## the aqueous cleavage of the Si-Si bond of SiF2-Si on an edge of a ten-atom cage cut from silicon and capped with H, as on a (100) face (a cluster model of silicon) by NH2O⁻, 3 further explicit waters, etchant at 1 mol/L, associative path
ωB97M-V/SMD//B3LYP-D4 results
remark: this method missed its lab check; in ωB97M-V/SMD it lies below a neighboring minimum, so is no barrier from that side
Gibbs energy of the third transition state relative to the separated reactants (H transfer, 25 °C): -32.6 kJ/mol